| Formula | Space group | Case | Theory | Remark | Result |
|---|---|---|---|---|---|
| amorphous HfO2 with 6.7 F per nm² | - | reaction Hf* + 4 F* + Al(CH3)3(g) → Hf vacancy + HfF3(CH3)(g) + AlF(CH3)2(g) at a top Hf atom (originally bonded to 5 F and 1 O), 1.19 nm² cell | r2SCAN+rVV10 | this method missed its lab check on which materials etch; one patch of a glass that a learned potential made; the surface is metastable, as it has a lower form | energy change of the overall reaction per etched atom 4.42 eV |
| Rh(111) with a terrace F density of 1.0 per nm² | - | etch step *RhF + *F → RhF2(g) (the Rh is an adatom, and takes F from the terrace), periodic surface cell, 0.99 nm² in area | r2SCAN+rVV10 | not checked against measurements; r2SCAN+rVV10's magnetism here may be an artefact | energy of reaction to the adsorbed products, desorption energy not included -0.37 eV |
| diamond cubic Si | Fd-3m | In on Si's site next to interstitial Fe, charge 0, spin 3/2, about C2v symmetry, nucleus: Si with 4 Si at 2.34 to 2.36 Å, 4.57 Å from the atom with the most spin, mean of 4 alike | DD-PBE0 on HSE06 geometries | the isotropic part lacks core polarization | ²⁹Si a_iso -4.89 MHz; anisotropic part b of the silicon-29 hyperfine interaction (where A∥ = a + 2b) -0.68 MHz |
| t-Hf0.5Zr0.5O2 (101) slab in vacuum (P42/nmc, 5 cation layers) | - | hkl for a 3.6 × 3.6 × 5.2 Å cell, Hf/Zr planes alternating, +1 O (peroxide) per face per 45 Å² | r2SCAN+rVV10 | not checked against measurements | effective coordination number (ECoN) of cation layer 1, counted from the surface (average of the two surfaces) 6.15; effective coordination number (ECoN) of cation layer 2, counted from the surface (average of the two surfaces) 7.0; effective coordination number (ECoN) of cation layer 3, counted from the surface (average of the two surfaces) 6.9 |